Calculated properties

We ran HSE06 on a nitrogen–oxygen defect pair (N_C–O_C) in diamond (C) (charge 0, spin 1/2, about Cs symmetry, nucleus: C with 4 C at 1.53 to 1.55 Å, 2.33 Å from the atom with the most spin) and found that its isotropic HFCC for ¹³C is 29.7 MHz, its axial component b of the carbon-13 hyperfine tensor (A∥ = a + 2b) is 3.00 MHz, its Voronoi atomic spin population ρ is 0.026 electrons, its s-projected spin magnetization within the atom's PAW sphere is 0.004 electrons and its spin-up minus spin-down p occupation in the atom's PAW sphere is 0.013 electrons. We ran DD-PBE0 on HSE06 geometries on Rh on Si's site in 4H-SiC (P63mc) (4H polytype, charge 0, spin 1/2, on the hexagonal site of Si, about Cs symmetry, nucleus: C with 4 Si at 1.88 to 1.89 Å, 4.77 Å from the atom with the most spin, mean of 2 alike) and found that its isotropic HFCC for ¹³C is 11.5 MHz, its axial component b of the carbon-13 hyperfine tensor (A∥ = a + 2b) is 1.42 MHz and its Voronoi atomic spin population ρ is 0.014 electrons.